Computed values

Crystal, Space group, Case, Method, Result
AlWTiHf2N5, Imm2, "+2% uniaxial strain along [010], other dimensions held", PET-OMat-S (machine-learned potential), "energy relative to the unstrained cell 6.432 meV/atom; uniaxial stress, positive in tension 9.506 GPa"
ZrTi4Se10 (zirconium titanium selenide), P-3m1, at 3 GPa, r²SCAN+D3(BJ), lattice constant a 3.541 Å; lattice constant c 28.95 Å; density 5.666 g/cm³; mean distance to the nearest neighbour 2.556 Å; shortest distance from Zr to its first shell of neighbours 2.635 Å; longest distance from Zr to its first shell of neighbours 2.635 Å
Ti4AuZn3 intermetallic, P4/mmm, -, SevenNet-l3i5 (machine-learned potential), formation energy -0.28 eV/atom
Ni6Pd2Sn3Sb, Pmm2, -, LDA, density of states within about 0.4 eV of the Fermi level 0.654 states/eV per atom